r²SCAN+rVV10 run on polar orthorhombic (Pca21) ZrO2 with La on 6.25% of the cation sites and compensating vacancies on 1.56% of the O sites, (111) film at +1% biaxial strain, one quasi-random Zr30La2O63 cell finished: volume per cation = 34.95 Å3, mean polar shift of the anions from ideal fluorite positions = 0.265 Å, average in-plane normal stress, (σ1 + σ2)/2, tension positive = 3.2 GPa
r²SCAN+rVV10 run on zinc blende AlN with Mg on 4.17% of the cation sites and Sn on 4.17% of the cation sites, stress-free, one quasi-random Al44Mg2Sn2N48 cell finished: volume per cation = 21.31 Å3
r²SCAN+rVV10 run on wurtzite GaN doped with 25% Sc on the cation sites, with the dopants aligned in continuous columns along the c axis, stress-free, Ga36Sc12N48 cell, lowest unconstrained path found for polarization reversal in 48 formula units finished: transition-state cell volume normalized per cation site = 24.52 Å3, c/a ratio at the transition state = 1.608, theoretical electronic band gap (at the transition state) = 2.5 eV
r²SCAN+rVV10 run on polar o-ZrO2 with 6.25% of the cations replaced by Y and 1.56% of the O sites left vacant as compensation, (001) film at 0% biaxial strain, one quasi-random Zr30Y2O63 cell, uniform polarization reversal through the tetragonal structure finished: transition-state cell volume normalized per cation site = 34.27 Å3, theoretical electronic band gap (at the transition state) = 4.1 eV
r²SCAN+rVV10 run on wurtzite AlN with Sc on 41.7% of the cation sites, (0001) film at +2% biaxial strain, one quasi-random Al28Sc20N48 cell, lowest unconstrained path found for polarization reversal in 48 formula units finished: transition-state cell volume normalized per cation site = 23.23 Å3, c/a ratio at the transition state = 1.397, theoretical electronic band gap (at the transition state) = 2.3 eV
r²SCAN+rVV10 run on polar Pca2₁ HfO2 with cation-site fractions of 12.5% Al and 12.5% Nb, stress-free, one quasi-random Hf24Al4Nb4O64 cell, lowest unconstrained path found for polarization reversal in 32 formula units (remark: the saddle is unconfirmed) finished: transition-state cell volume normalized per cation site = 33.03 Å3, theoretical electronic band gap (at the transition state) = 3.8 eV
r²SCAN+rVV10 run on polar o-Hf0.5Zr0.5O2 with 12.5% of the cations replaced by Gd and 3.12% of the O sites left vacant as compensation, (001) film at -2% biaxial strain, one quasi-random Hf14Zr14Gd4O62 cell finished: volume per cation = 33.51 Å3, mean polar shift of the anions from ideal fluorite positions = 0.244 Å, average in-plane normal stress, (σ1 + σ2)/2, tension positive = -9.0 GPa
r²SCAN+rVV10 run on antipolar orthorhombic (Pbca) HfO2 with Ba on 3.12% of the cation sites and compensating vacancies on 1.56% of the O sites, clamped to the polar phase's (001) plane at -1% biaxial strain, in its own lowest orientation, one quasi-random Hf31BaO63 cell finished: volume per cation = 32.96 Å3, average in-plane normal stress, (σ1 + σ2)/2, tension positive = -3.2 GPa
r²SCAN+rVV10 run on Nb,N-codoped polar orthorhombic Hf0.5Zr0.5O2 (Pca2₁) with Nb on 12.5% of cation sites and N on 6.25% of anion sites, stress-free, one quasi-random Hf14Zr14Nb4O60N4 cell, uniform polarization reversal through the tetragonal structure (remark: the tetragonal structure is distorted) finished: transition-state cell volume normalized per cation site = 33.53 Å3, theoretical electronic band gap (at the transition state) = 3.0 eV
r²SCAN+rVV10 run on polar Pca2₁ ZrO2 with cation-site fractions of 12.5% Y and 12.5% Ta, stress-free, one quasi-random Zr24Y4Ta4O64 cell finished: volume per cation = 34.14 Å3, mean polar shift of the anions from ideal fluorite positions = 0.283 Å
r²SCAN+rVV10 run on monoclinic (P21/c) ZrO2 with Y on 12.5% of the cation sites and compensating vacancies on 3.12% of the O sites, clamped to the polar phase's (001) plane at +2% biaxial strain, in its own lowest orientation, one quasi-random Zr28Y4O62 cell finished: volume per cation = 35.87 Å3, average in-plane normal stress, (σ1 + σ2)/2, tension positive = 0.7 GPa
r²SCAN+rVV10 run on Ti-doped polar orthorhombic HfO2 (Pca2₁) with Ti on 18.8% of cation sites, stress-free, one quasi-random Hf26Ti6O64 cell, uniform polarization reversal through the tetragonal structure (remark: the tetragonal structure is distorted) finished: transition-state cell volume normalized per cation site = 32.76 Å3, theoretical electronic band gap (at the transition state) = 3.2 eV
r²SCAN+rVV10 run on polar orthorhombic (Pca21) ZrO2 with Gd on 6.25% of the cation sites and compensating vacancies on 1.56% of the O sites, (001) film at +3% biaxial strain, one quasi-random Zr30Gd2O63 cell, uniform polarization reversal through the tetragonal structure (remark: the tetragonal structure is no minimum here, so the path may pass by others; 4f levels left out) finished: transition-state cell volume normalized per cation site = 36.00 Å3, theoretical electronic band gap (at the transition state) = 3.9 eV
r²SCAN+rVV10 run on wurtzite-type GaN with lithium substituted on 12.5% and hafnium on 25% of the cation sites, stress-free, one quasi-random Ga30Hf12Li6N48 cell finished: volume per cation = 24.33 Å3, ratio of lattice constants c/a = 1.542, average internal structural parameter u = 0.3928
r²SCAN+rVV10 run on polar Pca2₁ Hf0.5Zr0.5O2 with cation-site fractions of 6.25% Al and 6.25% Ta, stress-free, one quasi-random Hf14Zr14Al2Ta2O64 cell, uniform polarization reversal with oxygen crossing the cation planes, through Pbcm finished: transition-state cell volume normalized per cation site = 32.18 Å3, theoretical electronic band gap (at the transition state) = 4.1 eV
r²SCAN+rVV10 run on vacancy-compensated Cd-doped Hf0.5Zr0.5O2 in the antipolar Pbca structure, 6.25% Cd on cation sites, 3.12% V_O on O sites, stress-free, one quasi-random Hf15Zr15Cd2O62 cell finished: volume per cation = 33.52 Å3